Simulation summary

r²SCAN run on tetragonal Au2Al (space group I4_1/amd) finished: density of states within about 0.2 eV of the Fermi level = 0.290 states/eV per atom
r²SCAN run on tetragonal Hf3Si2 (space group P4/mbm) finished: density of states within about 0.2 eV of the Fermi level = 0.631 states/eV per atom
LDA run on (10-11) trigonal SnTe2 surface (space group P-3m1), 9.3 Å thick film finished: density of states within about 0.2 eV of the Fermi level = 0.738 states/eV per atom
PBEsol run on NiAu5, (100)-oriented film, ~13 Å thick ({100} of the parent tetragonal lattice), outermost Au replaced by Cu finished: density of states within about 0.2 eV of the Fermi level = 0.536 states/eV per atom
vdW-DF3-opt1 run on CaRhIrSn2 (space group P4/nmm), (100) surface, 8.8 Å film finished: density of states within about 0.2 eV of the Fermi level = 0.525 states/eV per atom
LDA (VWN) run on rhombohedral LaAuSTe (space group R-3m) finished: density of states within about 0.2 eV of the Fermi level = 0.030 states/eV per atom
r²SCAN run on L12 DyAl3 finished: density of states within about 0.2 eV of the Fermi level = 1.703 states/eV per atom, mean Fermi velocity = 1.721 10⁵ m/s, spin polarisation near the Fermi level = -83.74 %, largest spin moment on one atom = 4.785 μB
HSE06 run on Sr3Al2Si2 (space group Immm), (010) surface, 11.9 Å film finished: density of states within about 0.2 eV of the Fermi level = 0.333 states/eV per atom
MS0 run on tetragonal Rh3In (space group I4/mmm) finished: density of states within about 0.2 eV of the Fermi level = 0.703 states/eV per atom, mean Fermi velocity = 2.388 10⁵ m/s
HSE06 run on (110) tetragonal Ti3Fe2Pd surface (space group P4/mmm), 4.1 Å thick film finished: density of states within about 0.2 eV of the Fermi level = 0.500 states/eV per atom
PBEsol run on (110) tetragonal HfTa4C5 surface (space group I4/m), 10.0 Å thick film finished: density of states within about 0.2 eV of the Fermi level = 0.371 states/eV per atom
PBEsol run on tetragonal Ti8In (space group I4/mmm) finished: density of states within about 0.2 eV of the Fermi level = 1.219 states/eV per atom, shear modulus (Hill average) = 48.73 GPa, Young's modulus (Hill average) = 128.1 GPa, elastic constant C11 = 191.7 GPa, elastic constant C12 = 60.22 GPa, elastic constant C13 = 100.2 GPa
PBEsol run on (100) monoclinic Y2Pd2Cu3 surface (space group C2/m), 8.9 Å thick film finished: density of states within about 0.2 eV of the Fermi level = 0.533 states/eV per atom
PBEsol run on (100) ε1-Cu3Ge surface, 4.2 Å thick film finished: density of states within about 0.2 eV of the Fermi level = 0.402 states/eV per atom
HISS run on (101) tetragonal Hf8Sn surface (space group I4/mmm), 7.8 Å thick film finished: density of states within about 0.2 eV of the Fermi level = 0.943 states/eV per atom
HSE06 run on (001) tetragonal BaIr4Ge6 surface (space group I-42m), 13.4 Å thick film finished: density of states within about 0.2 eV of the Fermi level = 0.221 states/eV per atom
HSE06 run on (11-20) rhombohedral ScHf2Zr4 surface (space group R-3m), 4.8 Å thick film finished: density of states within about 0.2 eV of the Fermi level = 0.851 states/eV per atom
HSE06 run on CoPt, (10-10)-oriented film, ~9 Å thick, outermost Pt replaced by Ni finished: density of states within about 0.2 eV of the Fermi level = 0.292 states/eV per atom, spin polarisation near the Fermi level = -15.76 %, largest spin moment on one atom = 2.281 μB
HSE06 run on (100) tetragonal Zr2Co2Al surface (space group P4/mbm), 3.4 Å thick film finished: density of states within about 0.2 eV of the Fermi level = 0.512 states/eV per atom
r2SCAN+SOC run on (100) monoclinic Pd8Cu2In surface (space group C2/m), 6.6 Å thick film finished: density of states within about 0.2 eV of the Fermi level = 0.846 states/eV per atom
BEEF-vdW run on hexagonal MoPt5 (space group P-62m) finished: density of states within about 0.2 eV of the Fermi level = 1.198 states/eV per atom
HSE12 run on MoNiB2, (001)-oriented film, around 13 Å in thickness, indices relative to the ordered structure's axes, outermost Ni exchanged for Co finished: density of states within about 0.2 eV of the Fermi level = 0.213 states/eV per atom, spin polarisation near the Fermi level = 0.73 %, largest spin moment on one atom = 1.741 μB
r²SCAN run on Ca2Au2Cu (space group Immm), (100) surface, 8.4 Å film (remark: doubtful) finished: density of states within about 0.2 eV of the Fermi level = 0.392 states/eV per atom
r2SCAN+D3(BJ) run on ZrTi2SnSe8 (space group C2/m), sheet, 1 layer finished: density of states within about 0.2 eV of the Fermi level = 0.108 states/eV per atom